Simulation summary

r²SCAN gives an interstitial Br atom in OsAl (space group No. 221) (under 1 bar of Br2, if no compound forms) (remark: not checked against measurements; the small cell strains the interstitial, raising its energy) a log₁₀ solubility of Br (Br/host atomic ratio) at 100 °C of -117.8, a log₁₀ solubility of Br (Br/host atomic ratio) at 400 °C of -67.5 and a log₁₀ solubility of Br (Br/host atomic ratio) at 800 °C of -44.2.